| Compound | System | Method | Remark | -1/-2 CTL referenced to the 4H-SiC VBM [eV] | ε(-1/-2) relative to the conduction band minimum of 4H-SiC, measured downward [eV] | Defect level (-1/-2) above E_V of a-SiO2 [eV] | Depth of the (-1/-2) defect level below the conduction band edge of amorphous SiO2 [eV] |
|---|---|---|---|---|---|---|---|
| C interstitial near SiO2 on polar-face 4H-SiC | 1.0 Å into the amorphous SiO2 from interface 1, the Si face, (0001), of 4H-SiC against SiO2, bonded to 1 H + 1 O + 1 Si at charge +2, bonded to 1 O + 3 Si at charge -2 | HSE06 | one site in one model; one charge is only metastable; includes a wider rearrangement of the stack; this method missed its lab check | 3.78 | -0.64 | 6.00 | 1.47 |